First-principles data

DFT-HSE06 run on Pu4BiPb3 (Pm-3m) (remark: not the ground state) finished: calculated band-gap energy = 0.00 eV
DFT-HSE06 run on Ir-Sn compound Ir7Sn (Fm-3m) finished: calculated band-gap energy = 0.00 eV
r2SCAN+D3(BJ) run on Sr2TeI2 (P-3m1) finished: calculated band-gap energy = 3.11 eV
DFT-r2SCAN run on Sc-Cd-Ag compound Sc8Cd3Ag (C2/m), +1.12% shear, axes [010] and [100] finished: calculated band-gap energy = 0.00 eV
DFT-HSE06 run on Hf2InN (hafnium indium nitride) (R-3m), ε_[11-20] = +2%, uniaxial finished: calculated band-gap energy = 0.00 eV
r2SCAN+rVV10 run on β-PbO (Pbcm), +1.2% biaxial strain in the (100) plane finished: calculated band-gap energy = 2.41 eV [experiment: unstrained PbO (β-PbO massicot, orthorhombic, Pbcm): band gap 2.7 eV]
rev-vdW-DF2 run on GeMoSe3Te (Pm) finished: calculated band-gap energy = 0.00 eV
MS0 run on Mg-Lu-In compound Mg2Lu3In (Cmmm) finished: calculated band-gap energy = 0.00 eV
SCAN run on Sr2PtCoSi2 (strontium platinum cobalt silicide) (P-4m2), +1.6% biaxial strain parallel to (001), zero out-of-plane strain finished: calculated band-gap energy = 0.00 eV
PBEsol+SOC run on Y-Hg-Al compound YHg2Al2 (I4/mmm), keeping the YAu2Al2 lattice finished: calculated band-gap energy = 0.00 eV
DSH run on MgCd3Zn2Te6 (P3m1) finished: calculated band-gap energy = 2.10 eV
vdW-DF3-opt1 run on InB2P2Sb (P3m1) finished: calculated band-gap energy = 0.00 eV
DFT-PBEsol run on Mg3NbAu4 (P4/mmm) finished: calculated band-gap energy = 0.00 eV
MS-PBEl run on VSe2 (P-3m1), spins alternating (10-10) planes finished: calculated band-gap energy = 0.00 eV
PBEsol+DMFT run on Ru-Pt-Ni-Al compound Ru3Pt2NiAl2 (P4/mmm) finished: calculated band-gap energy = 0.00 eV
PBEsol+DMFT run on Ag-Ni-Au compound AgNi6Au (P4/mmm) finished: calculated band-gap energy = 0.00 eV
r2SCAN+rVV10 run on MAX-phase Mo2GaC, ε_[11-20] = +0.75%, uniaxial finished: calculated band-gap energy = 0.00 eV [experiment: unstrained Mo2GaC (MAX phase, P63/mmc): band gap 0 eV (a metal, no gap)]
ωB97X run on AlInS3 (aluminum indium sulfide) (R3m), keeping the AlInSe3 lattice finished: calculated band-gap energy = 6.84 eV
DD-RSH-CAM run on PbBi2S4 (lead bismuth sulfide) (R-3m) finished: calculated band-gap energy = 1.31 eV
mTASK run on In5AlP5As (P3m1) finished: calculated band-gap energy = 1.73 eV
DFT-HSE06 run on Sr2ScNbO6 (strontium scandium niobium oxide) (C2/m) finished: calculated band-gap energy = 4.55 eV
DFT-HSE06 run on PbBF5 (Pmn2_1), keeping the BaBF5 lattice finished: calculated band-gap energy = 6.94 eV
DFT-HSE06 run on Sc-Li-Cu compound Sc2LiCu2 (I4/mmm), keeping the Sc2PtCu2 lattice finished: calculated band-gap energy = 0.00 eV
r2SCAN0 run on CuGeF4 (C2/c), at 3 GPa finished: calculated band-gap energy = 4.63 eV